DFT results

wurtzite-stannite Cu<sub>2</sub>CdSiSe<sub>4</sub> by GW (G0W0@r2SCAN) => quasiparticle residue at the top of the valence band 0.71, quasi-particle pole strength at the conduction band bottom 0.78
kesterite AgCuZnSnSe<sub>4</sub> by GW (G0W0@HSE06) => quasiparticle residue at the top of the valence band 0.74, quasi-particle pole strength at the conduction band bottom 0.78
Fe2TiSi (space group Fm-3m) by GW (G0W0@r2SCAN) => quasiparticle residue at the top of the valence band 0.72, quasi-particle pole strength at the conduction band bottom 0.67
Cs3AuO (space group P63/mmc) by GW (G0W0@r2SCAN) => quasiparticle residue at the top of the valence band 0.66, quasi-particle pole strength at the conduction band bottom 0.80, computed E<sub>g</sub>^SOC 2.50 eV, computed minimum direct band gap with spin-orbit coupling 2.50 eV
tetragonal AgIn<sub>3</sub>P<sub>2</sub>Se<sub>2</sub> (space group No. 115) by GW (G0W0@r2SCAN) => quasiparticle residue at the top of the valence band 0.72, quasi-particle pole strength at the conduction band bottom 0.75
tetragonal AgGa<sub>3</sub>As<sub>2</sub>Se<sub>2</sub> (space group No. 115) by GW (G0W0@r2SCAN) => quasiparticle residue at the top of the valence band 0.73, quasi-particle pole strength at the conduction band bottom 0.75
tetragonal AgCu<sub>2</sub>NbSe<sub>4</sub> (space group No. 111) by GW (G0W0@r2SCAN) => quasiparticle residue at the top of the valence band 0.74, quasi-particle pole strength at the conduction band bottom 0.75
rhombohedral CuGeAsS (space group No. 160) by GW (G0W0@HSE06) => quasiparticle residue at the top of the valence band 0.73, quasi-particle pole strength at the conduction band bottom 0.77